Simulation summary

ilmenite CdTiO3 (R-3) by PBEsol -> ΔE relative to Pna21 -26.00 meV atom⁻¹